First-principles data

compound & symmetry & system & functional & remark & substitutional energy [eV] \\
\hline
N$_{5}$Nb$_{3}$V$_{2}$ & P$\bar{6}$m2 & N-site O (next to 3 Nb and 3 V), 1 in 20 & rMS-RPBEl & doubtful: it includes the strain energy of another functional's geometry & -1.37 \\